Computed values

r²SCAN+rVV10 gives the reaction RuCp2 → C10H9Ru* + H* (by C-H scission; RuCp2 = bis(cyclopentadienyl)ruthenium) at a full inhibitor layer of 3-hexyne (bound by hexyne → C6H9* + ½ H2; 3.2 per nm²), less one molecule per cell, on bare ruthenium(0001) (1.57 nm² cell) (remark: an unconfirmed saddle) a Bader charge of the reacting C atom at the transition state of -0.24 e and a Bader charge of the reacting H atom at the transition state of -0.02 e.

r²SCAN+rVV10 gives the reaction [CH2S]H* + RuO4 → [CH2S]ORuO2(OH)* at a full inhibitor layer of methanethiol (bound by MeSH → CH3S* + ½ H2; 6.1 per nm²) on bare copper(111) (1.48 nm² cell) a Bader charge of the reacting C atom at the transition state of -0.28 e and a Bader charge of the reacting H atom at the transition state of 0.53 e.